Calculated properties

With r²SCAN, we obtain for one impact of a neutral 35 eV Ar atom on adsorbate-free W(110) (incidence: normal, aim offset: 0.1 Å from the highest W, impact parameters: 0.10 Å (W, top) and 1.48 Å (W, 2.1 Å below top), slab: 0 K, frame: max. force on projectile) (remark: not checked against measurements; one trajectory, not a mean) a potential energy (relative to the slab at rest and the projectile far away) of 29.46 eV.
With r²SCAN, we obtain for one impact of a neutral 25 eV Ar atom on initially bare Cu(111), after adding 9.1 Cl per nm² (incident along the normal, aimed at a point 0.1 Å from the middle of the widest gap between the top atoms, on a line that passes 0.09 Å from Cu 0.5 Å below the top and 1.39 Å from Cu 2.5 Å below the top, slab at 0 K, at the moment of the greatest force on the projectile) (remark: not checked against measurements; one trajectory, not a mean) a potential energy (relative to the slab at rest and the projectile far away) of 16.40 eV.
With PBEsol on r²SCAN geometries, we obtain for one impact of a neutral 25 eV Cl atom on adsorbate-free Mo(110) (incident along the normal, on a line that passes 0.87 Å from Mo at the top and 0.84 Å from Mo 2.1 Å below the top, slab at 0 K, at the moment of the greatest force on the projectile) (remark: not checked against measurements; one trajectory, not a mean) a potential energy (relative to the slab at rest and the projectile far away) of 10.49 eV.
With r²SCAN+rVV10 on r²SCAN geometries, we obtain for one impact of a neutral 25 eV Ar atom on bare monoclinic HfO2(-111) (incident along the normal, aimed at a point 0.1 Å from the middle of the widest gap between the top atoms, on a line that passes 0.30 Å from O 2.0 Å below the top and 1.78 Å from Hf 1.5 Å below the top, slab at 0 K, at the moment of the greatest force on the projectile) (remark: not checked against measurements; one trajectory, not a mean) a potential energy (relative to the slab at rest and the projectile far away) of 13.62 eV.
Calculations on one impact of a neutral 35 eV Ar atom on Si(100)-(2×1), with one Cl on each dimer atom (incident along the normal, aimed at a point 0.1 Å from the highest atom, which is Cl, on a line that passes 0.10 Å from Cl 1.9 Å above the top and 0.67 Å from Si at the top, slab at 0 K, at the moment of the greatest force on the projectile) with r²SCAN (remark: not checked against measurements; one trajectory, not a mean) yield a potential energy (relative to the slab at rest and the projectile far away) of 18.80 eV.
With RPBE on r²SCAN geometries, we obtain for one impact of a neutral 5 eV Ar atom on graphite(0001) (incident at 45° from the normal, on a line that passes 1.47 Å from C at the top and 0.92 Å from C at the top, slab at 0 K, at the moment of the greatest force on the projectile) (remark: not checked against measurements; one trajectory, not a mean) a potential energy (relative to the slab at rest and the projectile far away) of 2.13 eV.
Calculations on one impact of a neutral 6.8 eV Xe atom on adsorbate-free Pt(111) (45° off-normal incidence, aimed along a line 0.97 Å from one top-layer Pt atom and 1.34 Å from another, substrate temperature 0 K, at the instant of maximum force on the projectile) with r²SCAN+rVV10 on r²SCAN geometries (remark: not checked against measurements; one trajectory, not a mean) yield a potential energy (relative to the slab at rest and the projectile far away) of 2.52 eV.
With RPBE on r²SCAN geometries, we obtain for one impact of a neutral 15 eV Ar atom on NH₂- and NH-containing a-Si₃N₄ in a rearranged atomic configuration (incident along the normal, aimed at a point 0.1 Å from the highest Si atom, on a line that passes 0.60 Å from H 0.7 Å above the top and 0.66 Å from N at the top, slab at 0 K, at the moment of the greatest force on the projectile) (remark: not checked against measurements; one trajectory, not a mean; a learned potential made the glass) a potential energy (relative to the slab at rest and the projectile far away) of 5.35 eV.
With r²SCAN, we obtain for one impact of a neutral 15 eV Ar atom on single MoS₂ sheet (incident along the normal, on a line that passes 1.44 Å from S at the top and 1.89 Å from S at the top, slab at 0 K, at the moment of the greatest force on the projectile) (remark: not checked against measurements; one trajectory, not a mean) a potential energy (relative to the slab at rest and the projectile far away) of 7.67 eV.
With PBEsol on r²SCAN geometries, we obtain for one impact of a neutral 25 eV Ar atom on rearranged form of amorphous SiO2 with F (incident along the normal, aimed at a point 0.1 Å from the middle of the widest gap between the top atoms, on a line that passes 1.84 Å from F 0.5 Å below the top and 1.56 Å from O 1.2 Å below the top, slab at 0 K, at the moment of the greatest force on the projectile) (remark: not checked against measurements; one trajectory, not a mean; a learned potential made the glass) a potential energy (relative to the slab at rest and the projectile far away) of 11.79 eV.